## triclinic H2GaCl5 (P1)
rev-vdW-DF2 results
formation energy per atom: -0.88 eV per atom